Simulation summary

When Al substituting for Ga in Cu7GaSi2 in I4/mmm (1 in 5) is calculated with DFT (PBEsol), the substitution energy E_sub is -0.22 eV.
We ran DFT (PBEsol) on the (110) NiRuY2 surface in P4/mmm, #123 (7.1 Å thick) and found that its density of states N(E) averaged over approximately EF ± 0.2 eV is 0.925 states/eV per atom.
When the (110) surface of NbNi2Sn in Fm-3m (13.0 Å film) is calculated with DFT (r2SCAN), the density of states N(E) averaged over approximately EF ± 0.2 eV is 0.543 states/eV per atom.
We ran DFT (r2SCAN) on GaInPd2Ti2 in P-6m2, #187 and found that its density of states N(E) averaged over approximately EF ± 0.4 eV is 0.696 states/eV per atom.
When the (100) Y4CSn2 surface in I4/mmm, #139 (11.8 Å thick) is calculated with r2SCAN+rVV10, the surface energy σ is 1.36 J/m^2.
We ran DFT (r2SCAN) on the (0001) Al3Ti4 surface in P6_3/m, #176 (9.0 Å thick) and found that its density of states N(E) averaged over approximately EF ± 0.2 eV is 0.991 states/eV per atom.
We ran HISS on a neutral Pt vacancy in Pt3Pd3GeSi2 in P3 (27-atom cell) and found that its density of states N(E) averaged over approximately EF ± 0.4 eV is 0.170 states/eV per atom.
When BiBa2KO5 in Immm, #71 is calculated with vdW-DF2, the conduction-band effective mass is 0.65 m_0.